DFT results

dielectric-dependent r2SCAN hybrid on r2SCAN geometries gives S substituting for C at an undissociated screw dislocation in SiC (carborundum) (F-43m, No. 216) (Burgers vector 1/2⟨110⟩, line along ⟨110⟩, core structure: glide set, reconstructed with a double period, one defect per 12.3 Å of line) (remark: the same calculation in r2SCAN missed its lab check in Si) a binding energy to the dislocation (positive if they attract, charge +2) of 0.86 eV.